First-principles data

1. an O vacancy with added N near the interface of amorphous Al2O3 on amorphous InGaZnO4, 6.6 Å into the amorphous InGaZnO4 from interface 2: DFT-HSE06 (remark: one site in one model; a lower structure may be missing; the defect moves or rebonds away from this site; includes a wider rearrangement of the stack; an unsure charge correction; not checked against measurements) detachment energy of nitrogen as a free atom when the Fermi level lies at the valence band edge of amorphous InGaZnO4 9.19 eV, N binding energy with EF at midgap of a-InGaZnO4 (free-atom reference, positive = bound) 5.25 eV